Compound, Space group, Functional, Result
LaMgGe, #129, r²SCAN, R(450 nm) 54 %; R(550 nm) 51 %; R(633 nm) 52 %; R(650 nm) 51 %
Na3AsS3, P213, r2SCAN+SOC, valence-band spin splitting 16 meV; spin-orbit-induced spin splitting in the conduction band 7 meV